{"compound": "BaAg₂", "space_group": "#74", "method": "r²SCAN", "net magnetic moment [μB per atom]": 0.00}
{"compound": "Zn₂MnTa₂O₈", "space_group": "#15", "method": "r²SCAN", "net magnetic moment [μB per atom]": 0.00}
{"compound": "MnCoAl₂", "space_group": "#139", "method": "r²SCAN", "remark": "the magnetic order is undecided", "net magnetic moment [μB per atom]": 0.00}
{"compound": "marcasite-type RuAs2", "space_group": "Pnnm", "method": "HSE", "net magnetic moment [μB per atom]": 0.00}
{"compound": "La₄Cu", "space_group": "#87", "method": "r²SCAN", "net magnetic moment [μB per atom]": 0.00}
{"compound": "Ru₃Rh₇", "space_group": "#12", "method": "r²SCAN", "net magnetic moment [μB per atom]": 0.00}
{"compound": "CaPd₃O₄", "space_group": "#223", "method": "r²SCAN", "net magnetic moment [μB per atom]": 0.00}
{"compound": "Fe₆CoGe", "space_group": "#123", "method": "r²SCAN", "net magnetic moment [μB per atom]": 2.22}
{"compound": "BeSnP₂", "space_group": "#122", "method": "r²SCAN", "net magnetic moment [μB per atom]": 0.00}
{"compound": "chalcopyrite BeSiAs₂", "space_group": "#122", "method": "r2SCANh", "net magnetic moment [μB per atom]": 0.00}
{"compound": "ScTi₂Co₃", "space_group": "#123", "method": "r2SCAN+rVV10", "net magnetic moment [μB per atom]": 0.34}
{"compound": "Bi3GeS6", "space_group": "Cmc21", "method": "r2SCAN+rVV10", "net magnetic moment [μB per atom]": 0.00}
{"compound": "Hf₄NiBi₂", "space_group": "#140", "method": "r²SCAN", "net magnetic moment [μB per atom]": 0.00}
{"compound": "MgAl₅O₈", "space_group": "#216", "method": "r²SCAN", "net magnetic moment [μB per atom]": 0.00}
{"compound": "α-Rh₂As", "method": "r²SCAN", "net magnetic moment [μB per atom]": 0.00}
{"compound": "BeGeN₂", "space_group": "#33", "method": "r²SCAN", "net magnetic moment [μB per atom]": 0.00}